amorphous-phase SiO2, one He atom, at one cell's bottleneck, in a ring of 7 Si and 7 O atoms, centred 2.12 Å from the nearest atom of the undisturbed glass, closest contact He to O 2.35 Å | rev-vdW-DF2 on r2SCAN+rVV10 geometries (remark: not checked against measurements; a learned potential made the glass) | barrier to permeation (highest point of the easiest path through the glass, relative to the free gas): 0.24 eV | barrier to diffusion (highest point of the easiest path through the glass, relative to the lowest site): 0.30 eV
organosilicate glass (SiCOH) with two methyl groups to three Si (modelled as Si27C18O45H54), one Ar atom, at one cell's bottleneck, centred 1.14 Å from the nearest atom of the undisturbed glass, closest contact Ar to H 2.66 Å | PBE0-D3(BJ) on r2SCAN+rVV10 geometries (remark: not checked against measurements; the glass is a bond-switching model) | barrier to permeation (highest point of the easiest path through the glass, relative to the free gas): 0.71 eV | barrier to diffusion (highest point of the easiest path through the glass, relative to the lowest site): 0.83 eV
a-SiCN:H (21 at.% H, Si46N32C26H28), one NH3 molecule, at one cell's bottleneck, in a ring of 9 Si, 4 C and 5 N atoms, centred 1.39 Å from the nearest atom of the undisturbed glass, closest contact H to H 1.69 Å | r2SCAN on r2SCAN+rVV10 geometries (remark: not checked against measurements; the glass is a bond-switching model; for the intact gas, which may also react with the glass) | barrier to permeation (highest point of the easiest path through the glass, relative to the free gas): 2.13 eV | barrier to diffusion (highest point of the easiest path through the glass, relative to the lowest site): 2.45 eV
organosilicate glass (SiCOH) with one methyl group to three Si (modelled as Si30C10O55H30), one H2O molecule | r2SCAN+rVV10 (remark: not checked against measurements; the glass is a bond-switching model; in some cells one of the path's saddles is unconfirmed, so the barrier may be too low, or a lower path may be missing) | barrier to permeation (highest point of the easiest path through the glass, relative to the free gas, median over 5 cells): -0.03 eV | barrier to permeation with zero-point energy (highest point of the easiest path through the glass, relative to the free gas, median over 5 cells): 0.06 eV | barrier to diffusion (highest point of the easiest path through the glass, relative to the lowest site, median over 5 cells): 0.48 eV | barrier to diffusion with zero-point energy (highest point of the easiest path through the glass, relative to the lowest site, median over 5 cells): 0.49 eV
hydrogenated amorphous silicon (a-Si:H) containing 10% hydrogen (H12Si108 supercell), one H2O molecule, at one cell's bottleneck, in a ring of 10 Si atoms, centred 1.96 Å from the nearest atom of the undisturbed glass, closest contact O to Si 1.94 Å | rev-vdW-DF2 on r2SCAN+rVV10 geometries (remark: not checked against measurements; a learned potential made the glass; bonds of the glass change; for the intact gas, which may also react with the glass; the gas is partly an ion, which semilocal DFT favours; a lower path may be missing) | barrier to permeation (highest point of the easiest path through the glass, relative to the free gas): 2.59 eV | barrier to diffusion (highest point of the easiest path through the glass, relative to the lowest site): 3.07 eV
amorphous-phase Al2O3, one Ne atom | r2SCAN on r2SCAN+rVV10 geometries (remark: not checked against measurements; a learned potential made the glass) | barrier to permeation (highest point of the easiest path through the glass, relative to the free gas, median over 5 cells): 2.96 eV | barrier to diffusion (highest point of the easiest path through the glass, relative to the lowest site, median over 5 cells): 2.60 eV
P-doped silica glass (PSG, atomic P/Si = 1/8, Si32P4O74 supercell), one triplet O2 molecule, at one cell's bottleneck, in a ring of 9 Si, 1 P and 10 O atoms, centred 1.44 Å from the nearest atom of the undisturbed glass, closest contact O to O 2.55 Å | rev-vdW-DF2 on r2SCAN+rVV10 geometries (remark: not checked against measurements; the glass is a bond-switching model; the search can miss sites where the gas takes an electron or reacts) | barrier to permeation (highest point of the easiest path through the glass, relative to the free gas): 0.81 eV | barrier to diffusion (highest point of the easiest path through the glass, relative to the lowest site): 1.13 eV
amorphous-phase ZrO2, one He atom, at one cell's bottleneck, in a ring of 4 Zr and 4 O atoms, centred 1.54 Å from the nearest atom of the undisturbed glass, closest contact He to O 1.93 Å | rev-vdW-DF2 on r2SCAN+rVV10 geometries (remark: not checked against measurements; a learned potential made the glass; bonds of the glass change) | barrier to permeation (highest point of the easiest path through the glass, relative to the free gas): 2.35 eV | barrier to diffusion (highest point of the easiest path through the glass, relative to the lowest site): 2.12 eV
borophosphosilicate glass (Si28B6P4O75, B:P:Si = 3:2:14), one Kr atom | PBE0-D3(BJ) on r2SCAN+rVV10 geometries (remark: not checked against measurements; the glass is a bond-switching model; in some cells counted from a lower form of the glass) | barrier to permeation (highest point of the easiest path through the glass, relative to the free gas, median over 5 cells): 1.63 eV | barrier to diffusion (highest point of the easiest path through the glass, relative to the lowest site, median over 5 cells): 1.75 eV
amorphous SiOCN containing 11 atomic percent hydrogen (modeled as Si40O40N18C10H14), one NH3 molecule | r2SCAN on r2SCAN+rVV10 geometries (remark: not checked against measurements; the glass is a bond-switching model) | barrier to permeation (highest point of the easiest path through the glass, relative to the free gas, median over 5 cells): 0.66 eV | barrier to diffusion (highest point of the easiest path through the glass, relative to the lowest site, median over 5 cells): 1.21 eV
a-SiN:H ([H] = 20 at.%, cell composition Si44N62H26), one N2 molecule, at one cell's bottleneck, in a ring of 6 Si and 6 N atoms, centred 1.07 Å from the nearest atom of the undisturbed glass, closest contact N to H 2.14 Å | rev-vdW-DF2 on r2SCAN+rVV10 geometries (remark: not checked against measurements; the glass is a bond-switching model; for the intact gas, which may also react with the glass) | barrier to permeation (highest point of the easiest path through the glass, relative to the free gas): 3.65 eV | barrier to diffusion (highest point of the easiest path through the glass, relative to the lowest site): 4.01 eV
a-SiCN:H (39 at.% H, Si36N22C28H54), one Ne atom, at one cell's bottleneck, centred 2 Å from the nearest atom of the undisturbed glass, closest contact Ne to H 2.13 Å | r2SCAN on r2SCAN+rVV10 geometries (remark: not checked against measurements; the glass is a bond-switching model) | barrier to permeation (highest point of the easiest path through the glass, relative to the free gas): 0.16 eV | barrier to diffusion (highest point of the easiest path through the glass, relative to the lowest site): 0.20 eV